Calculated properties

r2SCAN-D4//ωB97X-D3(BJ) predicts that the gas-phase dissociative electron attachment e⁻ + AsH(NMe2) → AsH + NMe2⁻ (remark: not checked against measurements) has a reaction threshold energy from thermochemistry at 0 K of 1.82 eV.
CCSD(T)//ωB97X-D3(BJ) predicts that the gas-phase dissociative electron attachment e⁻ + Mo(O)Et → MoEt + O⁻ (remark: not checked against measurements; some of this molecule's thresholds have a large triples correction) has a reaction threshold energy from thermochemistry at 0 K of 4.82 eV.
ωB97M-V//ωB97X-D3(BJ) gives the gas-phase DEA process e⁻ + Ni(NH$_{2}$) → Ni + NH$_{2}$⁻ (remark: not checked against measurements; the double hybrid and the other functionals disagree) a reaction threshold energy from thermochemistry at 0 K of 2.17 eV.
CCSD(T)//ωB97X-D3(BJ) predicts that the reaction InCl$_{2}$I(g) + e⁻ → InClI⁺(g) + Cl⁻(g) + e⁻ (remark: not checked against measurements) has a reaction threshold energy from thermochemistry at 0 K of 7.83 eV.
CCSD(T)//ωB97X-D3(BJ) gives the gas-phase dissociative ionization e⁻ + SiH3(NSi2H6) → SiH3 + NSi2H6⁺ (rearranged) + 2 e⁻ (remark: not checked against measurements) a reaction threshold energy from thermochemistry at 0 K of 10.45 eV.
CCSD(T)//ωB97X-D3(BJ) gives the reaction SiO(OH)$_{2}$(g) + e⁻ → Si(OH)$_{2}$⁺(g) + O⁻(g) + e⁻ (remark: not checked against measurements) a reaction threshold energy from thermochemistry at 0 K of 13.46 eV.
r2SCAN-D4//ωB97X-D3(BJ) gives the reaction CH$_{3}$Cl(g) + e⁻ → CH$_{2}$Cl⁺(g) + H⁻(g) + e⁻ (remark: not checked against measurements) a reaction threshold energy from thermochemistry at 0 K of 12.23 eV.
B2GP-PLYP-D3(BJ)//ωB97X-D3(BJ) predicts that the gas-phase ion-pair formation e⁻ + AlCl2(NMe3) → AlCl(NMe3)⁺ + Cl⁻ + e⁻ (remark: not checked against measurements) has a reaction threshold energy from thermochemistry at 0 K of 7.03 eV.
PBE0-D3(BJ)//ωB97X-D3(BJ) gives the gas-phase dissociative electron attachment e⁻ + CH2FO → HCOF + H⁻ (parent molecule: fluoromethoxy radical) (remark: not checked against measurements) a reaction threshold energy from thermochemistry at 0 K of -0.03 eV.
r2SCAN-D4//ωB97X-D3(BJ) predicts that the gas-phase dissociative ionization e⁻ + Se(tBu)Cl → SeCl⁺ + tBu + 2 e⁻ (remark: not checked against measurements) has a reaction threshold energy from thermochemistry at 0 K of 11.52 eV.
PBE0-D3(BJ)//ωB97X-D3(BJ) predicts that the reaction Ni(CO)$_{2}$(OH$_{2}$)(g) + e⁻ → Ni(CO)(OH$_{2}$)⁺(g) + CO(g) + 2e⁻ (remark: not checked against measurements; the double hybrid and the other functionals disagree) has a reaction threshold energy from thermochemistry at 0 K of 7.78 eV.
ωB97M-V//ωB97X-D3(BJ) predicts that the reaction IrFCl(g) + e⁻ → IrCl⁺(g) + F⁻(g) + e⁻ (remark: not checked against measurements) has a reaction threshold energy from thermochemistry at 0 K of 10.31 eV.
r2SCAN-D4//ωB97X-D3(BJ) predicts that the gas-phase dissociative electron attachment e⁻ + Hf(NEtMe)2 → Hf(NEtMe) + NEtMe⁻ (remark: not checked against measurements) has a reaction threshold energy from thermochemistry at 0 K of 3.03 eV.
r2SCAN-D4//ωB97X-D3(BJ) gives the appearance of F⁺ from gaseous MoF$_{3}$Cl under electron impact (co-products: MoF$_{2}$Cl + 2 e⁻) (remark: not checked against measurements) a reaction threshold energy from thermochemistry at 0 K of 22.31 eV.
PBE0-D3(BJ)//ωB97X-D3(BJ) predicts that the gas-phase ion-pair formation e⁻ + Sc(MeCp)2 → Sc(MeCp)⁺ + MeCp⁻ + e⁻ (remark: not checked against measurements) has a reaction threshold energy from thermochemistry at 0 K of 8.14 eV.
B2GP-PLYP-D3(BJ)//ωB97X-D3(BJ) gives the gas-phase dissociative ionization e⁻ + FeCpH(CO) → FeCpH + CO⁺ + 2 e⁻ (remark: not checked against measurements) a reaction threshold energy from thermochemistry at 0 K of 15.09 eV.